Calculated properties

Task: estimate the GGA-PBE result for NiCuAl (112̄0) (P3m1, no. 156) (8.0 Å slab).
Answer: workfunction 4.35 eV

Q: What does GGA-PBEsol give for the (11-20) surface of Al3As2Sb (P3m1) (10.3 Å film)?
A: The calculated Eg is 0.49 eV.

Task: estimate the rev-vdW-DF2 result for a sheet of HfZrTaSe6 (P312) (1 layer).
Answer: calculated Eg 0.00 eV

Q: What does PET-OMat-S (machine-learned potential) give for Ti3Cr2N5 (C2/m)?
A: The E_f is -1.24 eV/atom.